{"formula": "Ru5Ir", "sg": "P-62m", "xc": "DFT (LDA)", "remark": "doubtful: it includes the strain energy of another functional's geometry", "enthalpy of formation [eV atom⁻¹]": 0.0}
{"formula": "YAlO3 (yttrium orthoaluminate)", "sg": "Pnma", "xc": "hybrid DFT (HSE06)", "enthalpy of formation [eV atom⁻¹]": -3.5, "experiment": "formation enthalpy = -1813.4 kJ/mol (perovskite, 298 K)"}
{"formula": "CsAg2Br3", "sg": "Cmcm", "xc": "rev-vdW-DF2", "remark": "doubtful: it includes the strain energy of another functional's geometry", "enthalpy of formation [eV atom⁻¹]": -1.0}
{"formula": "WReO6", "sg": "Amm2", "xc": "rev-vdW-DF2", "enthalpy of formation [eV atom⁻¹]": -1.9}
{"formula": "Au2Cu2SnSb", "sg": "I4mm", "xc": "r2SCAN+D3(BJ)-ATM+SOC", "enthalpy of formation [eV atom⁻¹]": 0.0}
{"formula": "Sc4P3S", "sg": "Cmmm", "xc": "LAK", "remark": "doubtful: it includes the strain energy of another functional's geometry", "enthalpy of formation [eV atom⁻¹]": -1.8}
{"formula": "Pb4S2SeTe", "sg": "R-3m", "xc": "hybrid DFT (HSE06)", "enthalpy of formation [eV atom⁻¹]": -0.5}
{"formula": "In5Sb3S3", "sg": "Pmm2", "xc": "hybrid DFT (HSE06)", "enthalpy of formation [eV atom⁻¹]": -0.4}
{"formula": "GaTeSiAs", "sg": "P3m1", "xc": "rev-vdW-DF2", "enthalpy of formation [eV atom⁻¹]": -0.1}
{"formula": "Ni3Ga2Al", "sg": "P-3m1", "xc": "SevenNet-0 (machine-learned potential)", "enthalpy of formation [eV atom⁻¹]": -0.5}
{"formula": "MgCd3B8", "sg": "P6/mmm", "xc": "WC", "remark": "doubtful: it includes the strain energy of another functional's geometry", "enthalpy of formation [eV atom⁻¹]": 0.3}
{"formula": "Mg3RhAl3Si2", "sg": "P-62m", "xc": "DFT (r2SCAN)", "enthalpy of formation [eV atom⁻¹]": -0.4}
{"formula": "Hf2VGe2", "sg": "P4/mbm", "xc": "PET-OMat-S (machine-learned potential)", "enthalpy of formation [eV atom⁻¹]": -0.6}
{"formula": "Sr4Ni4SbAs3N2", "sg": "P1", "xc": "r2SCAN+rVV10", "remark": "doubtful: it includes the strain energy of another functional's geometry", "enthalpy of formation [eV atom⁻¹]": -0.8}
{"formula": "TiNb2C2", "sg": "C2/c", "xc": "SG4", "remark": "doubtful: it includes the strain energy of another functional's geometry", "enthalpy of formation [eV atom⁻¹]": -0.7}
{"formula": "NbMo3S8", "sg": "Cm", "xc": "MACE-MPA-0 (machine-learned potential)", "remark": "doubtful: it includes the strain energy of another functional's geometry", "enthalpy of formation [eV atom⁻¹]": -0.9}